Compound, Space group, System, Functional, Remark, Result
[CrCl₂(OH)₂(H₂O)₂]⁻ in aqueous solution, -, "octahedrally coordinated, quartet spin state", ωB97M-V/SMD//B3LYP-D4 with no outer waters, -, intrinsic atomic orbital charge on Cr 1.38 e; mean intrinsic atomic orbital charge per Cl ligand -0.69 e; mean intrinsic atomic orbital charge per water ligand 0.11 e; mean intrinsic atomic orbital charge per hydroxide ligand -0.62 e; intrinsic atomic orbital charge on the most positive H 0.428 e; spin population on Cr 2.91
one Pt atom on free-standing monolayer 1T-HfSe2 with one Se vacancy in the upper face, -, -, rev-vdW-DF2 on r2SCAN+rVV10 geometries, the same calculation in r2SCAN+rVV10 missed its lab check, "binding energy (at its deepest site, against the free atom, positive if bound) 7.23 eV; energy relative to the free atom (at the transition state for passing through) -5.19 eV; energy relative to an adatom on the pristine sheet (at its deepest site) -2.54 eV; energy relative to an adatom on the pristine sheet (at the transition state for passing through) -0.50 eV"
bare α-Al2O3(0001), -, "Si atom (in H8NSi3; bonded to 2 H and N, and to 3 O of the surface) of reacted trisilylamine (split into H8NSi3 (on Al and O) and H (on Al)), coverage 0.73 per nm²", r2SCAN ΔSCF on r2SCAN+rVV10 geometries, "its lab check passed, but had no case like this; other products may be lower", "core-level Si 2p3/2 binding energy (from the vacuum level of the adsorbate-free surface, calibrated to one measured line) 106.25 eV"
hafnium zirconate (HfZrO₄), "Pc, monoclinic", "Y–H defect pair (Y_Zr–Hᵢ), polar orthorhombic phase, Hf and Zr in alternate (001) planes, charge 0, atom: O with 1 Hf at 2.06 Å, 1 Zr at 2.08 Å and 1 Y at 2.15 Å, 2.1 Å from the defect", PBEsol ΔSCF on r2SCAN geometries, such values missed their lab check, core-level O 1s binding-energy shift (relative to the same site in the perfect crystal) -0.28 eV; core-level O 1s binding-energy shift (relative to the mean over O's sites in the perfect crystal) -0.50 eV
2×1-reconstructed Si(100) slab with both atoms of every dimer singly H-terminated, -, "intact adsorbed BH3, coverage 0.85 × 10¹⁴ cm⁻²", r2SCAN on r2SCAN+rVV10 geometries, -, shift of the vacuum level by the adsorbate (relative to the adsorbate-free surface) 0.26 eV
magnesium monoxide (MgO), -, "Tc-on-Mg substitution (Tc_Mg), minimum-energy configuration at every charge state", r²SCAN, the supercell may bias an open shell's anisotropy; not checked against measurements, lowest principal value of the elastic dipole (positive if it expands the crystal) (charge 0) 2.6 eV; middle principal value of the elastic dipole (positive if it expands the crystal) (charge 0) 2.6 eV; highest principal value of the elastic dipole (positive if it expands the crystal) (charge 0) 4.6 eV
porous organosilicate glass (SiCOH) with a CH3:Si ratio of 2:3 (Si₂₇C₁₈O₄₅H₅₄ model), -, "reaction Si-O + H2 → Si-H + H-O of one molecule with one Si-O bond, for a single Si–O bond of 1.62 Å chosen as representative, the attacked Si having 3 O and 1 C nearest neighbours and the leaving O having 2 Si subtending 139°, molecule adjacent prior to reaction", r2SCAN+rVV10, the glass is a bond-switching model, distance from the attacked Si to the leaving O 1.62 Å; distance from the attacked Si to the molecule's attacking H 4.25 Å; distance from the molecule's attacking H to the transferred H 0.75 Å; distance from the leaving O to the transferred H 3.01 Å
Si3N4, P63/m, "β-Si3N4-type structure, in compression along [0001], other stresses relaxed", r²SCAN, -, strain energy (at 0.8% compressive strain) 1.1 meV/atom; strain energy (at 2% compressive strain) 7.2 meV/atom; strain energy (at 4% compressive strain) 30.0 meV/atom; strain energy (at 6% compressive strain) 70.1 meV/atom; strain energy (at 8% compressive strain) 129.7 meV/atom; strain energy (at 10% compressive strain) 210.9 meV/atom
amorphous Ga-Zn mixed oxide with a molar Ga-to-Zn ratio of 5:1, -, "O atom (bonded to 3 Ga; 3.08 Å from the defect) at an O vacancy holding one H (charge +1; as H on metal; the missing O was bonded to 3 Ga; nearest metals Ga at 1.8 Å, Ga at 2.0 Å, Ga at 2.0 Å, Zn at 3.2 Å and Ga at 3.4 Å)", LAK on r2SCAN geometries, such values missed their lab check; a learned potential made the glass; includes a lasting rearrangement of the glass, quadrupole coupling C_Q of ¹⁷O 5.05 MHz
"monolayer MoS2, after adsorbing 0.7 O per nm²", -, 1.40 nm² cell, HSE06//r2SCAN+rVV10, -, shift of the vacuum level from the unmodified surface (against the potential deep in the slab) 0.30 eV
α-cristobalite SiO2(101) with 4.9 single silanols per nm², -, "reaction O-H* + SiHCl3 → O-SiCl3* + H2 (first ligand exchange), 1.63 nm² cell", r2SCAN+rVV10, -, "highest occupied level of the slab (after the step, with any gaseous product gone, relative to vacuum) -8.18 eV; lowest unoccupied level of the slab (after the step, with any gaseous product gone, relative to vacuum) -1.52 eV; change in the cell's outward dipole (after the step, with any gaseous product gone, from the surface before the step) 0.07 e Å"
"polar orthorhombic (Pca21) HfO2 with Zr on 25% of the cation sites, with the dopants filling adjacent cation planes in turn, normal to the polar phase's a axis", -, "stress-free, Hf24Zr8O64 cell", DFT-LDA, not checked against measurements, Hill bulk modulus 236 GPa; Hill shear modulus 118 GPa
"Lu-Nb co-doped m-ZrO₂ (P21/c), 3.12 cat% Lu and 3.12 cat% Nb", -, "unstressed, disorder represented by a single Zr₃₀LuNbO₆₄ quasirandom cell", r2SCAN+rVV10, -, mean Bader charge of Lu 2.21 e; mean Bader charge of Zr 2.68 e; mean Bader charge of Nb 2.88 e; mean Bader charge of O -1.34 e
"Li/Sc co-doped zinc-blende ZnO (25% Li and 25% Sc, as fractions of cation sites)", -, "unstressed, disorder represented by a single Zn₂₄Li₁₂Sc₁₂O₄₈ quasirandom cell", DFT-LDA, not checked against measurements, lattice constant a 4.515 Å
polar orthorhombic (Pca21) ZrO2 with Mg on 3.12% of the cation sites and compensating vacancies on 1.56% of the O sites, -, "(111) film at 0% biaxial strain, one quasi-random Zr31MgO63 cell, single domain, axis 1 the long one and 3 along the polarization as counted from fluorite", r2SCAN+rVV10, not checked against measurements, "piezoelectric constant d33,f of a clamped film (along its normal) -2.02 pm/V"
2H-molybdenum(IV) selenide, -, Sb-on-Mo substitution (Sb_Mo), r2SCAN+rVV10, -, Bader charge of the Sb atom (defect charge +1) 1.17 e; Bader charge of the Sb atom (defect charge 0) 1.14 e; Bader charge of the Sb atom (defect charge -1) 1.11 e; Bader charge of the Sb atom (defect charge -2) 1.08 e